RPBE on r²SCAN geometries predicts that dissolved Ag in TiSi in Pnma (rich limits set by the pure elements or spontaneous vacancies, ignoring other compounds) (remark: the same calculation in r2SCAN missed its lab check; this route is in doubt) has an equilibrium activation energy for diffusion by the Si vacancy mechanism, relative to its most stable site (Ti-rich limit) of 3.82 eV and an activation energy for Si-vacancy-mediated diffusion at equilibrium under Si-rich conditions, referenced to the most stable site of 5.92 eV.